Calculated properties

r2SCAN + SOC run on BaSrMgP2 (Cmc21) finished: σ/τ at zero doping and T = 600 K = 1.3e-05 ×10¹⁸ per Ω m s
r²SCAN run on CuS2O7 (No. 2), at 300 K finished: lattice thermal conductivity κ_L of an individual 100 nm crystallite along the a axis = 1.6 W m-1 K-1, intragranular κ_lat along the b axis (grain size 100 nm) = 1.6 W m-1 K-1, phonon thermal conductivity in the c direction inside one 100 nm grain = 1.8 W m-1 K-1
r²SCAN run on CuAlOTe (No. 129) finished: ω_p = 4.74 eV, root-mean-square Fermi velocity = 7.79 ×10⁵ m/s, product of electrical resistivity ρ and carrier mean free path λ = 17.6 ×10⁻¹⁶ Ω m², lowest plasma frequency ω_p = 0.54 eV, largest principal plasma frequency = 5.80 eV, electrical resistivity times electron mean free path (ρ·λ) for transport along the best axis = 11.8 ×10⁻¹⁶ Ω m²
r²SCAN run on LaAuSn (P63mc) finished: magnitude of the Au quadrupole coupling constant = 276 MHz, maximum gold nuclear quadrupole resonance (NQR) frequency = 138 MHz